Calculated properties

When orthorhombic CuBS$_2$ in Pna2$_1$ is calculated with r²SCAN, the G is 71 GPa and the elastic modulus is 178 GPa.
When rhombohedral Co$_4$Ni$_2$Cu$_{11}$ in R$\bar{3}$m is calculated with r²SCAN, the formation energy per atom is 0.04 eV atom⁻¹.
When cubic Fe$_3$Co$_4$In in Im$\bar{3}$m is calculated with r²SCAN, the formation energy per atom is -0.04 eV atom⁻¹.
When NiFe2O4 in Imma (transition: Curie) is calculated with HSE06 fit to orders, the Weiss temperature θ from exchange constants fitted to HSE06 spin-configuration energies is -947 K.
When monoclinic LiFe(SO$_4$)F in P2$_1$/c (element: Li) is calculated with r2SCAN+U, the mean Li–host binding energy is 4.41 eV, the average potential vs. Li metal for complete Li removal is 4.41 V, the volume expansion on Li insertion, relative to the empty host is 9.9 % and the energy above competing phases after complete Li removal is 176 meV/atom.
We ran r2SCAN+rVV10 on monoclinic Sc$_2$SnTe$_4$ in C2/m (without spin polarization) and found that its calculated lowest direct bandgap is 0.66 eV.
We ran r²SCAN on monoclinic Li$_4$O(O$_2$) in C2/m and found that its magnetic moment is 0.00 Bohr magnetons per atom.
When monoclinic Se$_2$Br in C2/m is calculated with r2SCAN+rVV10, the theoretical density is 4.74 g/cm^3 and the energy of cohesion is 2.34 eV atom⁻¹.